decomposition of adsorbed CCH2OH to adsorbed CH2C and adsorbed OH on the Co(0001) surface by harmonic transition-state theory on rev-vdW-DF2 (remark: this method missed its lab check on barriers) -> log10 of the forward rate constant in s⁻¹ (200 °C) 6.1, log10 of the forward rate constant in s⁻¹ (300 °C) 7.2, log10 of the forward rate constant in s⁻¹ (400 °C) 8.0, log10 of the backward rate constant in s⁻¹ (300 °C, per site at unit coverages) 0.3